Computed values

We ran harmonic transition-state theory on rev-vdW-DF2 on SiH$_{2}$CH$_{3}$* → CH$_{3}$* + SiH$_{2}$* on Ru(0001) (remark: this method missed its lab check on barriers; a bond is so stretched that an adsorbate may be little more than its pieces; the barrier may be far too high, as the path may not begin at the reactant's lowest pose) and found that its log10 of the forward rate constant in s⁻¹ at 200 °C is 0.7, its log10 of the forward rate constant in s⁻¹ at 300 °C is 2.7 and its log10 of the forward rate constant in s⁻¹ at 400 °C is 4.1. When the reaction Ir(C2H4)2(acac)* + O* → Ir(C2H4)2* + CH3C(O)2CHC(CH3)O* on Ir(211) (acac: acetylacetonate) is calculated with harmonic transition-state theory on RPBE//rev-vdW-DF2 (remark: only an estimate, as no saddle converged), the log10 of the forward rate coefficient in s⁻¹ per surface site at 200 °C, for unit coverages of the reactants is -11.1, the log10 of the forward rate coefficient in s⁻¹ per surface site at 300 °C, for unit coverages of the reactants is -6.8, the log10 of the forward rate coefficient in s⁻¹ per surface site at 400 °C, for unit coverages of the reactants is -3.7 and the log10(k$_{rev}$/s⁻¹) at 300 °C, per site at unit coverages is -16.8. When the reaction CH3CCH* → CH2CCH* + H* on Al-terminated θ-CuAl2(001) is calculated with harmonic transition-state theory on RPBE//rev-vdW-DF2, the log10 of the forward rate constant in s⁻¹ at 200 °C is 0.5, the log10 of the forward rate constant in s⁻¹ at 300 °C is 2.6, the log10 of the forward rate constant in s⁻¹ at 400 °C is 4.0, the log10(k$_{rev}$/s⁻¹) at 300 °C, per site at unit coverages is 5.1 and the log10 of the reaction probability per gas-surface collision at 300 °C is -1.1. We ran harmonic transition-state theory on optB88-vdW//rev-vdW-DF2 on cyclo[CH(SiH$_{2}$)CHCHCHCH]* → C5H5* + SiH$_{2}$* on the Si-terminated IrSi(011) surface (b < a < c) (remark: the same calculation in rev-vdW-DF2 missed its lab check on barriers; the saddle is mainly another motion than the bond's breaking) and found that its log10 of the forward rate constant in s⁻¹ at 200 °C is 6.5, its log10 of the forward rate constant in s⁻¹ at 300 °C is 7.7, its log10 of the forward rate constant in s⁻¹ at 400 °C is 8.5 and its log10(k$_{rev}$/s⁻¹) at 300 °C, per site at unit coverages is 8.7. We ran harmonic transition-state theory on RPBE//rev-vdW-DF2 on the reaction MoH2* → MoH* + H* on Si-terminated hexagonal MoSi2(10-11) (remark: the surface itself rearranges; an adsorbed atom has sunk below the surface; the barrier may be far too high, as the path may not begin at the reactant's lowest pose) and found that its log10 of the forward rate constant in s⁻¹ at 200 °C is 10.7, its log10 of the forward rate constant in s⁻¹ at 300 °C is 11.2 and its log10 of the forward rate constant in s⁻¹ at 400 °C is 11.5. We ran harmonic transition-state theory on r2SCAN+rVV10//rev-vdW-DF2 on CHCHCC* → C$_{2}$H$_{2}$* + C2* on Mo(111) (remark: the same calculation in rev-vdW-DF2 missed its lab check on barriers) and found that its log10 of the forward rate constant in s⁻¹ at 200 °C is 7.5, its log10 of the forward rate constant in s⁻¹ at 300 °C is 8.5, its log10 of the forward rate constant in s⁻¹ at 400 °C is 9.2 and its log10(k$_{rev}$/s⁻¹) at 300 °C, per site at unit coverages is 0.9. When the elementary step Al(CH$_{3}$)$_{2}$Cl$_{2}$* + * → Al(CH$_{3}$)$_{2}$Cl* + Cl* on Al$_{3}$Ta(110) with Al termination is calculated with harmonic transition-state theory on optB88-vdW//rev-vdW-DF2 (remark: the same calculation in rev-vdW-DF2 missed its lab check on barriers; an earlier saddle may be higher), the log10 of the forward rate constant in s⁻¹ at 200 °C is 6.6, the log10 of the forward rate constant in s⁻¹ at 300 °C is 7.7, the log10 of the forward rate constant in s⁻¹ at 400 °C is 8.5 and the log10(k$_{rev}$/s⁻¹) at 300 °C, per site at unit coverages is 7.7. We ran harmonic transition-state theory on optB88-vdW//rev-vdW-DF2 on the surface reaction CH$_{2}$CHCH(ads) + O(ads) → CHCHCH(ads) + OH(ads) on Rh(211) (remark: the same calculation in rev-vdW-DF2 missed its lab check on barriers) and found that its log10 of the forward rate coefficient in s⁻¹ per surface site at 200 °C, for unit coverages of the reactants is 1.5, its log10 of the forward rate coefficient in s⁻¹ per surface site at 300 °C, for unit coverages of the reactants is 3.5, its log10 of the forward rate coefficient in s⁻¹ per surface site at 400 °C, for unit coverages of the reactants is 4.9 and its log10(k$_{rev}$/s⁻¹) at 300 °C, per site at unit coverages is 0.5. When the reaction Ti(Cp)* + H* → Ti* + CpH* on Al-terminated Al3Ti(110) is calculated with harmonic transition-state theory on r2SCAN+rVV10//rev-vdW-DF2 (remark: the same calculation in rev-vdW-DF2 missed its lab check on barriers; the saddle is only one stage's, and another may be higher; DFT didn't follow the whole path), the log10 of the forward rate coefficient in s⁻¹ per surface site at 200 °C, for unit coverages of the reactants is -21.1, the log10 of the forward rate coefficient in s⁻¹ per surface site at 300 °C, for unit coverages of the reactants is -15.3, the log10 of the forward rate coefficient in s⁻¹ per surface site at 400 °C, for unit coverages of the reactants is -11.2 and the log10(k$_{rev}$/s⁻¹) at 300 °C, per site at unit coverages is 6.5. We ran harmonic transition-state theory on r2SCAN+rVV10//rev-vdW-DF2 on the reaction MoNF* → MoN* + F* on Mo/N-terminated β-Mo2N(001) (remark: the same calculation in rev-vdW-DF2 missed its lab check on barriers) and found that its log10 of the forward rate constant in s⁻¹ at 200 °C is -0.7, its log10 of the forward rate constant in s⁻¹ at 300 °C is 1.7, its log10 of the forward rate constant in s⁻¹ at 400 °C is 3.4 and its log10(k$_{rev}$/s⁻¹) at 300 °C, per site at unit coverages is 8.3. When the reaction HI* + O* → OH* + I* on Ni/Si-terminated NiSi(010) (axes b < a < c) is calculated with harmonic transition-state theory on optB88-vdW//rev-vdW-DF2 (remark: the same calculation in rev-vdW-DF2 missed its lab check on barriers; a lower minimum lies just before the saddle), the log10 of the forward rate coefficient in s⁻¹ per surface site at 200 °C, for unit coverages of the reactants is 11.3, the log10 of the forward rate coefficient in s⁻¹ per surface site at 300 °C, for unit coverages of the reactants is 11.5 and the log10 of the forward rate coefficient in s⁻¹ per surface site at 400 °C, for unit coverages of the reactants is 11.6. When the cleavage of adsorbed SiF$_{2}$I into adsorbed SiF$_{2}$ and one I adatom on the Si-terminated (021) face of TiSi$_{2}$ in the C49 structure (lattice constants ordered a < c < b) is calculated with harmonic transition-state theory on r2SCAN+rVV10//rev-vdW-DF2 (remark: the same calculation in rev-vdW-DF2 missed its lab check on barriers; a pose with a barely broken bond is lower; the surface itself rearranges; an earlier saddle may be higher), the log10 of the forward rate constant in s⁻¹ at 200 °C is 11.7, the log10 of the forward rate constant in s⁻¹ at 300 °C is 11.8 and the log10 of the forward rate constant in s⁻¹ at 400 °C is 11.9. When the dissociation of adsorbed CH$_{3}$CNCH$_{3}$ to adsorbed CH$_{3}$NCCH$_{2}$ and H on Sc/Si-terminated ScSi(010) (unit cell with c < a < b) is calculated with harmonic transition-state theory on optB88-vdW//rev-vdW-DF2 (remark: the same calculation in rev-vdW-DF2 missed its lab check on barriers; the program warned about an electronic state), the log10 of the forward rate constant in s⁻¹ at 200 °C is 5.4, the log10 of the forward rate constant in s⁻¹ at 300 °C is 6.5 and the log10 of the forward rate constant in s⁻¹ at 400 °C is 7.3. We ran harmonic transition-state theory on RPBE//rev-vdW-DF2 on the reaction SiI* → I* + Si* on Si-terminated TiSi(210) (axes b < c < a) and found that its log10 of the forward rate constant in s⁻¹ at 200 °C is 11.1, its log10 of the forward rate constant in s⁻¹ at 300 °C is 11.3, its log10 of the forward rate constant in s⁻¹ at 400 °C is 11.5 and its log10(k$_{rev}$/s⁻¹) at 300 °C, per site at unit coverages is 9.7. When the reaction SiH2I* → SiHI* + H* on Si-terminated ZrSi2(021) (axes c < a < b) is calculated with harmonic transition-state theory on r2SCAN+rVV10//rev-vdW-DF2 (remark: the same calculation in rev-vdW-DF2 missed its lab check on barriers), the log10 of the forward rate constant in s⁻¹ at 200 °C is 7.5, the log10 of the forward rate constant in s⁻¹ at 300 °C is 8.4, the log10 of the forward rate constant in s⁻¹ at 400 °C is 9.1 and the log10(k$_{rev}$/s⁻¹) at 300 °C, per site at unit coverages is 4.2. We ran harmonic transition-state theory on optB88-vdW//rev-vdW-DF2 on the reaction Rh(CH3C(O)CC(CH3)O)(acac)2* → Rh(acac)2* + CH3C(O)CC(CH3)O* on Al/Rh-terminated RhAl(110) (acac: acetylacetonate) (remark: the same calculation in rev-vdW-DF2 missed its lab check on barriers; the surface itself rearranges; close to its periodic image, so may depend on the cell's size; the barrier may be too low, as DFT didn't follow the whole path; the barrier may be far too high, as the path may not begin at the reactant's lowest pose; the saddle is mainly another motion than the bond's breaking) and found that its log10 of the forward rate constant in s⁻¹ at 200 °C is 4.6, its log10 of the forward rate constant in s⁻¹ at 300 °C is 6.8 and its log10 of the forward rate constant in s⁻¹ at 400 °C is 8.3. We ran harmonic transition-state theory on RPBE//rev-vdW-DF2 on *CH$_{3}$CH(CH$_{3}$)NC(CH$_{3}$)NC(CH$_{2}$)CH$_{3}$ → *CH$_{3}$CH(CH$_{3}$)NC(CH$_{3}$)NC(CH)CH$_{3}$ + *H on the Co/Si-terminated CoSi(100) facet and found that its log10 of the forward rate constant in s⁻¹ at 200 °C is -1.8, its log10 of the forward rate constant in s⁻¹ at 300 °C is 0.7, its log10 of the forward rate constant in s⁻¹ at 400 °C is 2.5 and its log10(k$_{rev}$/s⁻¹) at 300 °C, per site at unit coverages is 13.1. When the reaction RuCp2* + H* → Ru(Cp)* + CpH* on Al-terminated RuAl(100) is calculated with harmonic transition-state theory on rev-vdW-DF2 (remark: this method missed its lab check on barriers; the path may rise further; only an estimate, as no saddle converged), the log10 of the forward rate coefficient in s⁻¹ per surface site at 200 °C, for unit coverages of the reactants is -5.2, the log10 of the forward rate coefficient in s⁻¹ per surface site at 300 °C, for unit coverages of the reactants is -2.3, the log10 of the forward rate coefficient in s⁻¹ per surface site at 400 °C, for unit coverages of the reactants is -0.3 and the log10(k$_{rev}$/s⁻¹) at 300 °C, per site at unit coverages is -17.9. We ran harmonic transition-state theory on rev-vdW-DF2 on the reaction AlH(N(CH3)2)* → Al(N(CH3)2)* + H* on Al-terminated γ-TiAl(110) (remark: this method missed its lab check on barriers; no saddle, as the path falls straight to the products) and found that its log10 of the forward rate constant in s⁻¹ at 200 °C is 9.2, its log10 of the forward rate constant in s⁻¹ at 300 °C is 9.7, its log10 of the forward rate constant in s⁻¹ at 400 °C is 10.1 and its log10(k$_{rev}$/s⁻¹) at 300 °C, per site at unit coverages is 9.4. We ran harmonic transition-state theory on RPBE//rev-vdW-DF2 on the bond scission of adsorbed C$_{2}$H$_{4}$ that gives CH$_{2}$CH* and H* on platinum (111) and found that its log10 of the forward rate constant in s⁻¹ at 200 °C is 4.8, its log10 of the forward rate constant in s⁻¹ at 300 °C is 6.2, its log10 of the forward rate constant in s⁻¹ at 400 °C is 7.2, its log10(k$_{rev}$/s⁻¹) at 300 °C, per site at unit coverages is 6.9 and its log10 of the reaction probability per gas-surface collision at 300 °C is -5.0. When the reaction CH3CHCH2* → CH3CCH2* + H* on Cu(111) is calculated with harmonic transition-state theory on rev-vdW-DF2 (remark: this method missed its lab check on barriers), the log10 of the forward rate constant in s⁻¹ at 200 °C is -0.3, the log10 of the forward rate constant in s⁻¹ at 300 °C is 2.0, the log10 of the forward rate constant in s⁻¹ at 400 °C is 3.7, the log10(k$_{rev}$/s⁻¹) at 300 °C, per site at unit coverages is 8.4 and the log10 of the reaction probability per gas-surface collision at 300 °C is -10.8. When the surface reaction Ta(NH)F$_{2}$(a) → Ta(NH)F(a) + F(a) on the N termination of ε-TaN(10$\bar{1}$1) is calculated with harmonic transition-state theory on r2SCAN+rVV10//rev-vdW-DF2 (remark: the same calculation in rev-vdW-DF2 missed its lab check on barriers; an earlier saddle may be higher), the log10 of the forward rate constant in s⁻¹ at 200 °C is 4.8, the log10 of the forward rate constant in s⁻¹ at 300 °C is 6.2, the log10 of the forward rate constant in s⁻¹ at 400 °C is 7.2 and the log10(k$_{rev}$/s⁻¹) at 300 °C, per site at unit coverages is 4.2. When the reaction Al(Me-amd)(C2H5)* → Al(C2H5)* + Me-amd* on Al/Sc-terminated Al3Sc(111) (Me-amd: N,N'-dimethylacetamidinate) is calculated with harmonic transition-state theory on optB88-vdW//rev-vdW-DF2 (remark: the same calculation in rev-vdW-DF2 missed its lab check on barriers; DFT didn't follow the whole path), the log10 of the forward rate constant in s⁻¹ at 200 °C is 8.4, the log10 of the forward rate constant in s⁻¹ at 300 °C is 9.0, the log10 of the forward rate constant in s⁻¹ at 400 °C is 9.5 and the log10(k$_{rev}$/s⁻¹) at 300 °C, per site at unit coverages is 10.0. We ran harmonic transition-state theory on rev-vdW-DF2 on SiOH_ad → OH_ad + Si_ad on Si-terminated Mo$_{3}$Si (110) (remark: this method missed its lab check on barriers) and found that its log10 of the forward rate constant in s⁻¹ at 200 °C is 7.8, its log10 of the forward rate constant in s⁻¹ at 300 °C is 8.6, its log10 of the forward rate constant in s⁻¹ at 400 °C is 9.2 and its log10(k$_{rev}$/s⁻¹) at 300 °C, per site at unit coverages is 8.1.